LiMgSn (space group No. 194); WC; N(E) within ~0.2 eV of EF 0.422 states/eV per atom
Mo2Re2S7Se (space group No. 156), (0001) biaxial strain, ε = +3%; PBE+D3(BJ); N(E) within ~0.4 eV of EF 0.464 states/eV per atom; strain energy Es 15.85 meV per atom; average in-plane stress (σxx + σyy)/2 (tensile > 0) 5.027 GPa
Mg4HfSiO8 (space group No. 216); DFT (PBEsol); ΔEf -2.90 eV/atom
FeCo2Ni (space group No. 99); DFT (PBE); net magnetization 1.63 μB/atom
AuBiCl4 (space group No. 65), 6 GPa; GW (G₀W₀@PBE); computed minimum direct band gap 1.918 eV
WRu2Co (space group No. 123); DFT (PBE); cell volume per atom 13.5 A^3/atom
2H-tungsten(IV) selenide; B3PW91; computed minimum direct band gap 2.437 eV [experimental value: smallest direct gap 1.78 eV (2H, single crystal, 117 K, A exciton series limit, n = 2 to 5, thickness above 200 nm, exciton absorption series)]
In4Ga2NSb5 (space group No. 156); vdW-DF-C09; cell volume per atom 29.9 A^3/atom
Li2ZnSnSe4 (space group I-4), +2% biaxial strain in the (001) plane, other dimensions held; GLLB-SC; electron band mass 0.32 m₀
HfCo3P2 (space group No. 191); DFT (PBE); frequency of the lowest Γ-point optical mode (negative values denote imaginary frequencies) 67.82 1/cm
CsRb2CoF6 (space group P-1); PBE+U; ΔEf -2.74 eV/atom
β-gallium(III) nitride, 6 GPa; HSE06@PBE; computed VBM–CBM gap 3.26 eV [experimental value: GaN (zincblende, F-43m) at ambient pressure: band gap 3.3 eV (low temperature)]
Y2GaN3 (space group No. 156); DFT (PBEsol); mass per unit volume 5.120 g/cm^3; mean NN distance 2.103 Å; cell parameter a 3.607 Å; lattice parameter c 16.67 Å; ⟨dNN⟩ (Y site, 4-fold coordination) 2.219 Å
GaAlNP (space group No. 25); DFT (PBEsol); electronic DOS g(EF) 0.041 states/eV per atom
Zn2SSe (space group P3m1), -2.25% uniaxial strain along [0001], other dimensions held; DFT (PBEsol); strain energy Es 4.860 meV per atom; σ (uniaxial, tension positive) -3.189 GPa
HfNb3WC5 (space group No. 160); DFT (PBE); cell volume per atom 11.2 A^3/atom